Relaxed structures from a DFT study of WF6 adsorbed on fluorinated α-Al2O3(1-102), with 8.2 terminal F and 8.2 bridging F per nm²

They can include metastable forms and reference structures, such as a clean host or a free molecule. Learned potentials proposed many of the starting structures, and made any amorphous part.

A slab (Al60F46O70W), relaxed in r2SCAN+rVV10 with the first 60 atoms held:
177
Lattice="10.7983 0 0 0.6738 11.2722 0 0 0 33" pbc="T T F"
F 8.85 0.266 5
F 0.411 1.904 5.001
F 4.666 2.52 5.001
F 7.024 4.159 5.001
F 0.482 4.775 5.001
F 2.84 6.413 5.001
F 7.095 7.029 5
F 9.453 8.667 5.001
F 2.911 9.284 5.001
F 5.269 10.922 5.001
F 1.98 0.335 6.452
F 6.678 0.714 6.452
F 8.594 2.59 6.452
F 2.493 2.968 6.452
F 4.409 4.844 6.452
F 9.107 5.222 6.452
F 11.023 7.099 6.452
F 4.922 7.477 6.452
F 6.838 9.353 6.452
F 0.738 9.731 6.452
Al 8.525 0.551 6.565
Al 0.829 1.789 6.566
Al 4.34 2.805 6.566
Al 7.442 4.043 6.566
Al 10.954 5.06 6.566
Al 3.258 6.297 6.566
Al 6.769 7.314 6.565
Al 9.871 8.552 6.565
Al 2.585 9.569 6.565
Al 5.686 10.806 6.566
O 10.213 0.896 7.395
O 4.372 1.134 7.395
O 6.029 3.15 7.395
O 10.986 3.389 7.395
O 1.844 5.405 7.395
O 6.801 5.643 7.395
O 8.458 7.659 7.395
O 2.617 7.898 7.395
O 4.273 9.914 7.395
O 9.231 10.152 7.395
Al 2.865 0.33 8.176
Al 6.187 1.45 8.176
Al 9.479 2.585 8.176
Al 2.002 3.704 8.176
Al 5.295 4.839 8.176
Al 8.616 5.959 8.176
Al 1.11 7.094 8.176
Al 4.431 8.213 8.176
Al 7.724 9.348 8.176
Al 11.045 10.468 8.176
O 8.004 1.367 8.489
O 1.796 1.802 8.488
O 3.819 3.622 8.489
O 8.411 4.057 8.489
O 10.433 5.876 8.489
O 4.226 6.311 8.489
O 6.248 8.13 8.489
O 10.84 8.565 8.489
O 2.063 10.385 8.489
O 6.655 10.82 8.489
O 5.484 1.733 9.85
O 7.917 6.228 9.845
O 8.347 8.924 9.839
O 10.096 2.147 9.857
O 1.311 3.981 9.857
O 5.91 4.412 9.855
O 1.721 6.665 9.855
O 3.726 8.486 9.852
O 10.36 10.747 9.851
O 4.147 11.182 9.854
Al 8.589 0.931 10.189
Al 1.111 2.052 10.195
Al 4.404 3.192 10.194
Al 7.73 4.301 10.196
Al 11.012 5.438 10.193
Al 3.536 6.563 10.193
Al 6.829 7.685 10.19
Al 10.154 8.813 10.189
Al 2.654 9.947 10.192
Al 5.963 11.07 10.188
O 6.066 9.356 10.849
O 7.096 0.1 10.889
O 1.238 0.349 10.931
O 2.914 2.355 10.927
O 7.845 2.596 10.918
O 9.527 4.581 10.871
O 3.663 4.86 10.927
O 5.331 6.852 10.913
O 10.275 7.115 10.918
O 1.164 9.115 10.933
Al 3.055 0.649 11.637
Al 6.343 1.762 11.628
Al 9.648 2.904 11.642
Al 2.166 4.035 11.635
Al 5.488 5.155 11.635
Al 8.765 6.274 11.627
Al 1.274 7.398 11.647
Al 4.618 8.528 11.634
Al 7.879 9.656 11.588
Al 11.21 10.781 11.627
O 7.668 7.723 11.936
O 4.855 0.549 11.99
O 9.455 0.958 11.992
O 0.671 2.8 11.994
O 5.265 3.23 11.981
O 7.28 5.045 12.008
O 1.085 5.485 11.993
O 3.089 7.304 11.987
O 9.71 9.579 11.967
O 3.525 9.988 11.981
O 9.401 5.733 13.218
O 7.129 9.898 13.183
O 6.936 1.342 13.324
O 5.18 8.084 13.349
O 2.364 0.894 13.367
O 8.975 3.114 13.355
O 2.764 3.604 13.355
O 4.8 5.418 13.36
O 0.593 7.664 13.378
O 1.008 10.373 13.361
Al 8.721 1.249 13.637
Al 4.587 3.494 13.648
Al 3.709 6.893 13.648
Al 10.213 9.113 13.643
Al 2.861 10.261 13.643
Al 5.553 0.055 13.666
Al 1.302 2.382 13.655
Al 7.988 4.68 13.717
Al 11.11 5.761 13.657
Al 7.065 8.124 13.669
O 8.821 8.233 14.235
O 2.985 8.58 14.443
O 10.613 1.565 14.454
O 4.742 1.829 14.454
O 6.404 3.84 14.45
O 0.55 4.076 14.477
O 2.176 6.09 14.462
O 4.648 10.593 14.458
O 9.583 10.847 14.53
O 7.226 6.361 14.582
Al 5.748 5.444 15.133
Al 11.358 11.142 15.074
Al 3.357 0.93 15.24
Al 1.549 7.702 15.193
Al 4.712 8.915 15.245
Al 6.409 2.135 15.269
Al 9.945 3.156 15.258
Al 2.24 4.422 15.256
F 6.422 0.178 15.391
F 8.259 1.925 15.403
F 2.188 2.373 15.383
F 4.099 4.271 15.392
F 8.772 4.475 15.407
F 4.577 6.829 15.4
F 6.473 8.678 15.384
F 11.207 9.14 15.35
F 2.304 11.006 15.441
F 10.458 6.58 15.473
Al 8.732 7.184 15.623
Al 8.888 10.626 16.297
F 8.878 8.883 16.578
F 10.622 11.14 16.677
F 3.712 0.8 16.828
F 6.102 2.571 16.82
F 10.355 2.851 16.819
F 1.945 4.655 16.846
F 6.11 5.34 16.828
F 1.819 7.565 16.802
F 4.303 9.123 16.817
F 8.292 6.471 17.113
F 7.53 0.012 17.622
F 6.258 7.334 18.22
F 7.918 4.255 18.263
W 6.972 5.739 18.738
F 5.6 4.577 19.023
F 8.553 6.262 19.489
F 6.476 6.134 20.452
